* hexagonal La₂O₃ (space group P-3m1), pair made of an Al dopant on a La site and an O vacancy defect, charge +1, spin 1/2, on the O site with 6 La at a mean 2.73 Å, about Cs symmetry, nucleus: La with 7 O at 2.35 to 2.77 Å, 3.82 Å from the atom with the most spin, mean of 2 alike: HSE06 (remark: the isotropic part lacks core polarization) principal ¹³⁹La hyperfine coupling of smallest magnitude 14.0 MHz, ¹³⁹La A-tensor principal component (intermediate in magnitude) 14.2 MHz, lanthanum-139 principal hyperfine constant A_zz (largest in magnitude) 14.7 MHz